DFT results

Calculations on hexagonal NaNbO2 (space group P-6m2) with MGGAC yield an electron effective mass m* of 1.00 m_0.

Calculations on PtS2Cl6 (space group P-1) (at 2 GPa) with r2SCAN+rVV10 yield an electron effective mass m* of 0.71 m_0.

Calculations on cubic Pb2ZnWO6 (lead zinc tungstate) (space group Fm-3m) with AM05 yield an electron effective mass m* of 1.32 m_0.

With PBEsol, we obtain for trigonal Hg2Cd6S7Se (space group P3m1) (remark: doubtful: the gap is so narrow that the bands may be inverted) an electron effective mass m* of 0.06 m_0.